Simulation summary

## triclinic KOs<sub>2</sub>O<sub>8</sub> [P-1]
r2SCAN+rVV10 results
⟨V<sub>Bader</sub>⟩(K): 19.6 Å^3
⟨V<sub>Bader</sub>⟩(Os): 11.7 Å^3
⟨V<sub>Bader</sub>⟩(O): 16.0 Å^3

## orthorhombic HfPtZn<sub>2</sub> [Cmcm]
r²SCAN results
⟨V<sub>Bader</sub>⟩(Hf): 14.7 Å^3
⟨V<sub>Bader</sub>⟩(Pt): 22.9 Å^3
⟨V<sub>Bader</sub>⟩(Zn): 13.9 Å^3

## orthorhombic SrAg<sub>2</sub>Al [Pnma]
r²SCAN results
⟨V<sub>Bader</sub>⟩(Sr): 19.8 Å^3
⟨V<sub>Bader</sub>⟩(Ag): 27.9 Å^3
⟨V<sub>Bader</sub>⟩(Al): 16.2 Å^3

## Ca2Ir4Ga3Sn [P-4m2]
r²SCAN results
⟨V<sub>Bader</sub>⟩(Ca): 13.5 Å^3
⟨V<sub>Bader</sub>⟩(Ir): 25.5 Å^3
⟨V<sub>Bader</sub>⟩(Ga): 14.1 Å^3
⟨V<sub>Bader</sub>⟩(Sn): 18.8 Å^3

## tetragonal Ca<sub>5</sub>Al<sub>2</sub>Sn [I4/mcm]
r²SCAN results
⟨V<sub>Bader</sub>⟩(Ca): 17.7 Å^3
⟨V<sub>Bader</sub>⟩(Al): 46.3 Å^3
⟨V<sub>Bader</sub>⟩(Sn): 68.8 Å^3

## rhombohedral Sc<sub>4</sub>CoNi<sub>2</sub>Pd [R-3m]
r²SCAN results
⟨V<sub>Bader</sub>⟩(Sc): 10.8 Å^3
⟨V<sub>Bader</sub>⟩(Co): 20.7 Å^3
⟨V<sub>Bader</sub>⟩(Ni): 20.6 Å^3
⟨V<sub>Bader</sub>⟩(Pd): 24.7 Å^3

## tetragonal HfPtCu [I4mm]
r²SCAN results
⟨V<sub>Bader</sub>⟩(Hf): 12.6 Å^3
⟨V<sub>Bader</sub>⟩(Pt): 21.7 Å^3
⟨V<sub>Bader</sub>⟩(Cu): 14.0 Å^3

## CrV2Te4 [Cm]
r²SCAN results
⟨V<sub>Bader</sub>⟩(Cr): 12.6 Å^3
⟨V<sub>Bader</sub>⟩(V): 12.5 Å^3
⟨V<sub>Bader</sub>⟩(Te): 34.0 Å^3

## orthorhombic ordered Ba<sub>0.5</sub>Ca<sub>0.5</sub>PtGa<sub>2</sub> [Amm2]
r²SCAN results
⟨V<sub>Bader</sub>⟩(Ba): 25.8 Å^3
⟨V<sub>Bader</sub>⟩(Ca): 15.5 Å^3
⟨V<sub>Bader</sub>⟩(Pt): 26.2 Å^3
⟨V<sub>Bader</sub>⟩(Ga): 20.4 Å^3

## tetragonal YbAgF<sub>4</sub> [I4/mcm]
r²SCAN results
⟨V<sub>Bader</sub>⟩(Ag): 20.0 Å^3
⟨V<sub>Bader</sub>⟩(Yb): 11.8 Å^3
⟨V<sub>Bader</sub>⟩(F): 12.9 Å^3

## orthorhombic TeO<sub>3</sub> [Pnma]
r²SCAN results
⟨V<sub>Bader</sub>⟩(Te): 8.2 Å^3
⟨V<sub>Bader</sub>⟩(O): 13.0 Å^3

## tetragonal Ag<sub>2</sub>AuGeTe<sub>4</sub> [I-42m]
r2SCAN+rVV10 results
⟨V<sub>Bader</sub>⟩(Ag): 24.6 Å^3
⟨V<sub>Bader</sub>⟩(Au): 28.8 Å^3
⟨V<sub>Bader</sub>⟩(Ge): 21.3 Å^3
⟨V<sub>Bader</sub>⟩(Te): 35.6 Å^3

## orthorhombic Zr<sub>2</sub>Fe<sub>2</sub>In [Cmmm]
r²SCAN results
⟨V<sub>Bader</sub>⟩(Zr): 15.8 Å^3
⟨V<sub>Bader</sub>⟩(Fe): 16.8 Å^3
⟨V<sub>Bader</sub>⟩(In): 26.1 Å^3

## trigonal VMoGaC [P-3m1]
r²SCAN results
⟨V<sub>Bader</sub>⟩(V): 9.5 Å^3
⟨V<sub>Bader</sub>⟩(Mo): 13.7 Å^3
⟨V<sub>Bader</sub>⟩(Ga): 16.9 Å^3
⟨V<sub>Bader</sub>⟩(C): 9.9 Å^3

## Co3Se8 [R-3]
r²SCAN results
⟨V<sub>Bader</sub>⟩(Co): 10.7 Å^3
⟨V<sub>Bader</sub>⟩(Se): 20.9 Å^3

## hexagonal FeAlAm<sub>3</sub>S<sub>7</sub> [P6<sub>3</sub>]
r²SCAN results
⟨V<sub>Bader</sub>⟩(Fe): 10.2 Å^3
⟨V<sub>Bader</sub>⟩(Al): 4.9 Å^3
⟨V<sub>Bader</sub>⟩(Am): 20.2 Å^3
⟨V<sub>Bader</sub>⟩(S): 26.5 Å^3